When the reaction Zr* + 4 F* + SiCl4(g) → Zr vacancy + ZrF3Cl(g) + SiFCl3(g) at a top Zr atom (originally bonded to 6 F; already out on the surface, 6.4 Å from its lattice site) on m-ZrO2(-111) fluorinated to 18.0 F per nm² (rebuilt surface geometry, in-plane cell area 1.33 nm²) is calculated with RPBE//r²SCAN+rVV10 (remark: r2SCAN+rVV10 missed its lab check on which materials etch; the surface has many rebuilt forms, and lower ones may exist; the surface is metastable, as it has a lower form), the overall reaction energy per atom removed is 0.67 eV.
When the etch reaction AlF3(s) + 2 CH3COOH(g) → AlF(CH3COO)2(g) + 2 HF(g) of bulk solid AlF3 (space group R-3c) is calculated with rev-vdW-DF2//r²SCAN+rVV10 (remark: only r2SCAN+rVV10 has a lab check's verdict), the overall reaction energy per atom removed is 2.54 eV.